1. TaNa₃S₄ in No. 215: r2SCAN+rVV10 volume 40.0 Å³/atom
2. In₂PdSc in No. 63: r2SCAN energy of formation -0.64 eV/atom
3. Ti₂Na₅Sb₄ in No. 5: r2SCAN density 3.59 g/cm³, energy above competing phases 75 meV/atom, cohesive energy 2.78 eV/atom
4. CaBa₂I₆ in No. 225: HSE06 theoretical band gap 3.39 eV
5. Lu₂Te₄O₁₁ in No. 15: r2SCAN density 7.16 g/cm³, energy above competing phases -6 meV/atom, cohesive energy 4.85 eV/atom
6. Li2Mg5Ni3O10 in P-1: HSE06 largest atomic moment 1.68 μB, magnetisation 0.00 T
7. VMnNaBr₆ in No. 5: r2SCAN+U+rVV10 volume 27.6 Å³/atom
8. GaInSrO₄ in No. 62: r2SCAN density 5.32 g/cm³, energy above competing phases 14 meV/atom, cohesive energy 4.96 eV/atom